Task: estimate the rev-vdW-DF2 result for Al(CH3)3 adsorbed on Rh(111) precovered with 1.3 acac per nm² (1.57 nm² cell, acac: acetylacetonate).
Answer: d_min(Al–Rh), adsorbate Al to surface Rh 2.45 Å, d_min(C–Rh), adsorbate C to surface Rh 2.16 Å and longest Al-C bond length in the adsorbate 2.42 Å

Task: estimate the rev-vdW-DF2 result for Al(CH3) adsorbed on the Cl-precovered (4.0 nm⁻²), Al/Rh-terminated RhAl(110) surface (surface cell area 1.01 nm²).
Answer: d_min(Al–Rh), adsorbate Al to surface Rh 2.55 Å, minimum Al-Al bond length between adsorbate and surface 2.85 Å, Al-C bond length of the adsorbed species 1.96 Å and C-H bond length of the adsorbed species 1.10 Å